{"formula": "CsCl-type NiAl Σ3 (111)[1-10] symmetric tilt boundary with Ti replacing Ni", "case": "1.76 at/nm² of solute", "xc": "RPBE", "remark": "not checked against measurements", "segregation energy from the same sort of site in bulk NiAl (negative if bound) (most stable site) [eV]": -0.66}